With r2SCAN+D3(BJ), we obtain for a sheet of TiBr2 (C2/m) (4-layer) an electron affinity of 4.23 eV. With r2SCAN+D3(BJ), we obtain for Cl substituting for Se in Ta2Se (P4/nmm) (1 in 8) a near-Fermi-level density of states (DOS, window half-width ≈ 0.4 eV) of 0.597 states/eV per atom. With DFT-r2SCAN, we obtain for Co2PtNi2Al3 (Cmmm) a near-Fermi-level density of states (DOS, window half-width ≈ 0.4 eV) of 0.791 states/eV per atom. Calculations on a neutral vacant I site (site 3 of 3) in Ca2PbI6 (R-3m) (36-site supercell) with r2SCAN+D3(BJ) yield a calculated widest gap in the density of states around EF of 1.583 eV and a calculated occupied-unoccupied gap of 0.503 eV. With r2SCAN+SOC, we obtain for a neutral Sb-on-Sn antisite in Sc5Sn2Sb (I4/mcm) (32-atom supercell, referenced to the pure elements) (remark: doubtful: it includes the strain energy of another functional's geometry) an energy of formation of -0.56 eV. Calculations on InAlN2 (Pmn21) with AM05 yield a calculated widest gap in the density of states around EF of 1.107 eV and a calculated occupied-unoccupied gap of 1.107 eV. In the lab, Al0.5In0.5N (alloy, wurtzite, P63mc) shows an optical gap of 2.56 eV (film, sputtered on sapphire, degenerate n-type 10^20-10^21 cm-3, Burstein-Moss shifted). Calculations on Y2CrFe3Co2C2 (Fmmm) with DFT-PBEsol yield a D_calc of 7.565 g cm⁻³, a mean distance to the closest neighbouring atom of 2.103 Å, an a of 7.771 Å, a b of 7.782 Å, a c of 7.830 Å and an average distance from Fe to its 2 nearest neighbors of 1.935 Å. Calculations on Ag-site Li in Mg4RhAg (P4/mmm) (1 in every 4 substituted) with MS-PBEl (remark: doubtful: it includes the strain energy of another functional's geometry) yield a substitution energy E_sub of 0.45 eV. With r2SCAN+SOC, we obtain for a neutral native As interstitial in La8AsTe4S3 (R-3m) (32-atom supercell, referenced to the pure elements) (remark: doubtful: it includes the strain energy of another functional's geometry) an energy of formation of 2.04 eV. Calculations on LaCu2GaSn (P4/nmm) with DFT-PBEsol yield a volume per atom of 19.3 Å3/atom. With optPBE-vdW, we obtain for a neutral vacant O site (site 3 of 4) in Rb4CuSi2O7 (P-1) (28-atom supercell, referenced to the pure elements) (remark: doubtful: it includes the strain energy of another functional's geometry) an energy of formation of 5.52 eV. Calculations on CoNiAs (F-43m) with WC yield a near-Fermi-level density of states (DOS, window half-width ≈ 0.2 eV) of 0.803 states/eV per atom and a mean carrier speed at the Fermi energy of 3.094 10⁵ m/s.